DFT results

## amorphous HfO2 with 6.7 OH per nm², thiophene adsorbed, 1.19 nm² cell
transition-state theory on optB88-vdW//r²SCAN+rVV10 results
remark: not checked against measurements; one patch of a glass that a learned potential made
Arrhenius activation energy for molecular desorption (250 °C): 0.72 eV
lg(k_des/s⁻¹), molecular desorption, T = 150 °C: 7.3
lg(k_des/s⁻¹), molecular desorption, T = 250 °C: 9.0
lg(k_des/s⁻¹), molecular desorption, T = 350 °C: 10.1
lg(k_des/s⁻¹), molecular desorption, T = 450 °C: 10.8

## low-density a-InGaZnO₄ model with ρ = 4.75 g·cm⁻³, In atom (neighbours O at 2.01, 2.05, 2.06 and 2.06 Å; nearest metal Ga at 3.16 Å; 3.16 Å from the defect) at an O vacancy (charge +1; the missing O was bonded to 1 In and 1 Ga; nearest metals Ga at 1.9 Å, In at 1.9 Å, In at 3.2 Å, Zn at 3.5 Å and Zn at 3.9 Å)
HSE06 on r²SCAN geometries results
remark: not checked against measurements; a learned potential made the glass; this method's Ga and In couplings were 30 to 70% too small in two measured radicals; the isotropic part lacks core polarization; this form is never the stable one in HSE06
isotropic hyperfine constant A_iso of ¹¹⁵In: -19.2 MHz
smallest-magnitude principal value of the ¹¹⁵In hyperfine tensor: -18.5 MHz
principal ¹¹⁵In hyperfine coupling constant of intermediate magnitude: -18.9 MHz
principal value of A(¹¹⁵In) with the largest magnitude: -20.1 MHz

## 4H-SiC (P63mc) with Sb on 2.78% of the C sites (1.3×10²¹ cm⁻³), periodic array of neutral dopants, site beside 4 Si (hexagonal), at the undoped r2SCAN lattice, site symmetry 3m, no spin-orbit coupling
LAK on r²SCAN geometries results
remark: not checked against measurements; another form is close in energy, and other methods may prefer it; the mass is rough, as the band is strongly mixed
band velocity at the Fermi surface normalized to the undoped band's (corrected for the dopant array's band folding): 0.96

## amorphous oxide with a metal composition of In:Ga:Zn = 2:2:1, In atom (bonded to 4 O at 2.00 to 2.10 Å), quenched structure 4, no defects
HSE06 on r²SCAN geometries results
remark: such values missed their lab check, which had only other elements; a learned potential made the glass
¹¹⁵In quadrupole coupling C_Q (eQV_zz/h): -354 MHz

## an isolated pair of neutral C and Cl atoms, lowest electronic state found, spin-unrestricted
scalar-relativistic r²SCAN results
Nα − Nβ at R = 0.35 Å: 1
Nα − Nβ at R = 0.4 Å: 1
Nα − Nβ at R = 0.45 Å: 1
Nα − Nβ at R = 0.5 Å: 1
Nα − Nβ at R = 0.6 Å: 3
Nα − Nβ at R = 0.7 Å: 3

## monoclinic (P21/c) Hf0.25Zr0.75O2 with Gd on 12.5% of the cation sites and compensating vacancies on 3.12% of the O sites, stress-free, one quasi-random Zr21Hf7Gd4O62 cell
DFT (LDA) results
remark: not checked against measurements; 4f levels left out
theoretical E_gap (counting any defect levels): 3.57 eV

## otherwise H-terminated GaN(0001), reaction C2H5* → H* + C2H4(g) (β-hydride elimination; the group's β H atom goes to a surface Ga atom that is two bonds from its site) at two neighbouring top atoms (Ga-C2H5 and Ga-H), fractional H surface coverage 0.75, slab supercell with 1.05 nm² surface area per side
transition-state theory on RPBE//r²SCAN+rVV10 results
remark: not checked against measurements; the products lie above the transition state
log10(k/s⁻¹) at 700 °C: 7.9
log10(k/s⁻¹) at 900 °C: 8.8
log10(k/s⁻¹) at 1100 °C: 9.4

## O vacancy in amorphous HfO₂ stack with TaN(001) electrodes and 4.8 extra O per nm², in a-HfO₂, 3.8 Å from the outermost atomic plane of the electrode at interface 2, coordinated by 3 Hf, 8.0×10¹³ cm⁻²
DFT (r2SCAN) results
remark: one site in one model; includes a wider rearrangement of the stack; not checked against measurements
formation energy at the metal gate Fermi level, chemical potential from O₂ molecules: 5.09 eV
scavenging energy for moving this site's O into an existing N vacancy in the electrode (negative = favourable): 3.18 eV
O transfer energy from this site to the nearer interface (negative = favourable): 2.22 eV

## an extra Zn atom in borosilicate glass with four B to 15 Si, Fermi level at mid-gap
r²SCAN+rVV10 on r²SCAN geometries results
remark: not checked against measurements; the glass is a bond-switching model; no lower charge was tried
thermodynamically stable charge state: 0.00 e

## silanol-terminated alpha-cristobalite SiO₂ (101) surface, 4.9 OH nm⁻², all single silanols, etch step (*O)SiF3 + HF(g) → *OH + SiF4(g) (HF breaking the last Si-O back bond; once the site has reacted with 2 HF), cell area 1.63 nm²
rev-vdW-DF2//r²SCAN+rVV10 results
remark: not checked against measurements
adsorption energy E_ads prior to reaction, with negative values for exothermic adsorption: -0.69 eV
energy of the separated products relative to the separated reactants: -0.16 eV
reaction energy from the separated reactants to the separated products, at the best site found: -0.22 eV
energy of the adsorbed products relative to the separated reactants, before desorption: -0.34 eV
desorption energy (E_des) of the gas-phase product: 0.19 eV

## gallium zinc oxide (amorphous, 1 Ga per 5 Zn), O atom (bonded to 1 Ga and 2 Zn; 1.76 Å from the defect) at interstitial H (charge +1; as a hydroxyl; nearest metals Zn at 2.3 Å, Zn at 2.4 Å, Zn at 2.5 Å, Zn at 2.7 Å and Zn at 3.0 Å)
HSE06 on r²SCAN geometries results
remark: such values missed their lab check; a learned potential made the glass
oxygen-17 quadrupolar coupling C_Q: -4.11 MHz

## zinc-blende GaAs [F-43m], Sb on Ga's site, charge +1, 1 unpaired electron, no free-carrier scattering, 1e20 defects/cm³
HSE06 (partly with r²SCAN force constants) + T-matrix and Boltzmann transport results
remark: the same calculation in r2SCAN missed its lab check on dopants that give free carriers; leaves out scattering by the defect's spin or reorientation; from a small supercell, whose images affect the defect strongly
average mass-only phonon-defect scattering rate at 0.5 THz: 0.0061 ns⁻¹
average mass-only phonon-defect scattering rate at 1 THz: 0.13 ns⁻¹
average mass-only phonon-defect scattering rate at 1.5 THz: 1.4 ns⁻¹
average mass-only phonon-defect scattering rate at 2 THz: 15 ns⁻¹
average mass-only phonon-defect scattering rate at 3 THz: 11 ns⁻¹
average mass-only phonon-defect scattering rate at 4 THz: 2.3 ns⁻¹

## Ta_Rh at the Σ3 (112)[1-10] STGB in CsCl-type RhAl, 1 solute atom per 0.87 nm²
DFT (PBEsol) results
remark: not checked against measurements
segregation energy at the most stable site, relative to a substitutional site in bulk RhAl (negative = favorable segregation): -1.21 eV

## the gas-phase ion-pair formation e⁻ + GeOI2 → GeOI⁺ (rearranged) + I⁻ + e⁻
B2GP-PLYP-D3(BJ)//ωB97X-D3(BJ) results
remark: not checked against measurements
thermochemical reaction threshold ΔE(0 K): 7.41 eV

## wurtzite ZnO doped with 50% Mg on the cation sites, 0 GPa, Zn₂₄Mg₂₄O₄₈ quasirandom supercell, single configuration
r²SCAN+rVV10 results
remark: the same calculation in HSE06 missed its lab check
theoretical E_gap (counting any defect levels): 2.44 eV

## monoclinic ZrO₂, substitutional chlorine on the oxygen site next to the hydrogen interstitial, charge +2, at a 3-fold site of O, C1 symmetry, atom: the defect's H, with 1 O and 1 Zr as neighbours
DFT (r2SCAN) results
largest wavenumber from the one-atom partial Hessian (rest of the lattice frozen): 3466 1/cm
Einstein wavenumber along the intermediate principal axis (all other atoms fixed): 855 1/cm
lowest principal Einstein frequency of the atom with the rest of the lattice held fixed: 725 1/cm